DFT results

crystal, system, functional, remark, result
clean RuAl(110) surface, "ordered monolayer of the carboxylic acid C9H18O2 (R-COOH → RCOO* + ½ H2, R = octyl), areal density 3.99 nm⁻², 1-molecule supercell", r2SCAN+rVV10 on rev-vdW-DF2 geometries, this kind of calculation missed its lab check; r2SCAN+rVV10's magnetism here may be an artefact; such changes were mostly too negative, work function shift ΔΦ on coating -1.51 eV
a-GaZnO (Ga:Zn = 2:1), "O atom (neighbours Ga at 1.83 Å (which has 4 O), Ga at 1.85 Å (4 O), Zn at 1.97 Å (4 O); 3.06 Å from the defect) at an O vacancy (charge +2; the missing O was bonded to 3 Ga; nearest metals Ga at 2.7 Å, Ga at 2.7 Å, Ga at 3.3 Å, Zn at 3.3 Å and Ga at 3.3 Å), broadening of 1 eV, energy axis shifted so the ZnO peak matches experiment", r2SCAN with a full core hole, such values missed their lab check; a learned potential made the glass, "photon energy at which the O K-edge absorption cross section first reaches 0.25 Mb 532.70 eV; centroid energy of the O K-edge absorption spectrum between 528 and 548 eV 538.79 eV; O K-edge XAS peak position (1st of 4 peaks) 534.4 eV; O K-edge absorption peak energy (2nd of 4 peaks) 542.8 eV; E_peak (O K-edge absorption, peak 3 of 4) 545.0 eV; photon energy of the 4th of 4 absorption maxima at the oxygen K edge 547.2 eV"